Simulation summary

With r2SCAN+rVV10, we obtain for the etch step (*Ge)2(*SiCl)SiCl + Cl(g) → (*Ge)2SiCl2 + *SiCl• (Cl• breaking the Si-Si dimer bond; Ge in place of two of the site's Si neighbours) on Si(100) 2×1 with both atoms of every dimer bearing one Cl (1.18 nm^2 surface supercell) (remark: other bonds change too; without the halogen atom's spin-orbit coupling) a ZPE correction to the reaction energy (separated reactants → product) of 0.03 eV.
Calculations on the etch step (*Ge)2GeH2 + H(g) → (*Ge)GeH3 + *Ge• (H• breaking the Ge-Ge back bond; once the site has reacted with 1 H2) on Si0.5Ge0.5(100)-(2×1) slab with every dimer atom bonded to a single H (1.22 nm^2 surface supercell) with r2SCAN+rVV10 (remark: one random arrangement of the alloy) yield a ZPE correction to the reaction energy (separated reactants → product) of 0.19 eV.